{"compound": "(2×2) N-adatom reconstruction of AlN(0001) (otherwise H-covered)", "system": "reaction SiH3* + H* → SiH4(g) (recombinative desorption) at an adatom and the nearest rest atom (N-SiH3 and Al-H), surface supercell of 1.00 nm²", "method": "r2SCAN+rVV10", "Bader net atomic charge on the reacting Al atom, transition state [e]": 2.47, "Bader net atomic charge on the reacting N atom, transition state [e]": -2.29, "Bader net atomic charge on the reacting H atom, transition state [e]": -0.78, "Bader net atomic charge on the reacting Si atom, transition state [e]": 2.75}